DFT results

Q: What does r2SCAN+rVV10 give for polar orthorhombic (Pca21) Hf0.5Zr0.5O2 with N on 3.12% of the anion sites and compensating vacancies on 1.56% of the O sites ((111) film at 0% biaxial strain, one quasi-random Hf16Zr16O61N2 cell, single domain, axis 1 the long one and 3 along the polarization as counted from fluorite)?
A: The e33^clamped-ion is 0.61 C/m2, the piezoelectric tensor component e33, internal-displacement contribution is -1.78 C/m2 and the clamped-ion component C33 of the elastic tensor is 439 GPa.